DFT results

Within PET-OMat-S (machine-learned potential), the (001) tetragonal NaO2Pr surface (space group I41/amd) (t_film = 5.4 Å) is found to have a surface energy of 0.6 J/m².
Within r²SCAN+rVV10, the (11-20) hexagonal GeNiZr surface (space group P63mc) (t_film = 6.1 Å) is found to have a surface energy of 2.5 J/m².
Within r2SCAN meta-GGA, the (100) beta-Cl3CrRb surface (space group C2/m) (t_film = 6.0 Å) (remark: not the ground state) is found to have a surface energy of 0.1 J/m².
the (11-20) hexagonal AlNV2 surface (space group P63/mmc) (t_film = 7.1 Å) was studied in AM05 (remark: doubtful: it includes the strain energy of another functional's geometry), where its surface energy equals 2.7 J/m².
the (001) tetragonal LaO4Sb surface (space group I41/a) (t_film = 11.6 Å) was studied in optB88-vdW (remark: doubtful: it includes the strain energy of another functional's geometry), where its surface energy equals 1.1 J/m².
Within vdW-DF3-opt1, the (100) orthorhombic Ca2MgSe3 surface (space group Immm) (t_film = 4.0 Å) (remark: doubtful: it includes the strain energy of another functional's geometry) is found to have a surface energy of 0.7 J/m².
Within TM, the (010) monoclinic O3SrTi surface (space group P21/m) (t_film = 5.8 Å) (remark: doubtful: it includes the strain energy of another functional's geometry) is found to have a surface energy of 0.9 J/m².
The (101) surface of AgTaO3 (space group P4/mbm) (9.6 Å film) was studied in r2SCAN meta-GGA, where its surface energy equals 1.0 J/m².
Within r2SCAN meta-GGA, the (110) tetragonal BiGaSn2 surface (space group I-42d) (t_film = 9.1 Å) (remark: doubtful: it includes the strain energy of another functional's geometry) is found to have a surface energy of 0.6 J/m².
the (001) scheelite-type CaMoO4 surface (t_film = 5.7 Å) was studied in r2SCAN meta-GGA, where its surface energy equals 0.5 J/m².
Within DFT (PBEsol), the (110) orthorhombic Ba2N3P surface (space group Cmcm) (t_film = 5.5 Å) is found to have a surface energy of 0.8 J/m².
Within DFT (PBEsol), the (100) monoclinic Bi2Br2MgMnS4 surface (space group C2/m) (t_film = 12.5 Å) (remark: not the ground state) is found to have a surface energy of 0.4 J/m².